DFT results

ordered K0.5Na0.5Cl (P-3m1, no. 164) by PBEsol → mean electron mass 0.42 electron masses
PbCdPF (P4/nmm, no. 129) by rVV10 → mean electron mass 0.25 electron masses
ordered W0.5Mo0.5S2, 2D form, +1.5% in-plane biaxial strain by PBE → mean electron mass 0.37 electron masses
HgHfCO (P3m1, no. 156) by mBJ → mean electron mass 0.44 electron masses
CsCdI2Br (Fmmm) by PBE+SOC → mean electron mass 0.25 electron masses
In3AlN4 (Pm), +0.75% biaxial strain in the (100) plane by PBEsol → mean electron mass 0.07 electron masses
HfTiN2O (Cm, no. 8) by r2SCAN (remark: doubtful) → mean electron mass 1.80 electron masses
InAl3P4 (R3m), +1.5% biaxial strain in the (10-10) plane, other dimensions held by WC (remark: doubtful) → mean electron mass 0.34 electron masses